Simulation summary

Formula; Space group; Theory; Energy of formation [eV per atom]
ordered BeSiP0.5Sb1.5; C2; DFT (r2SCAN); -0.05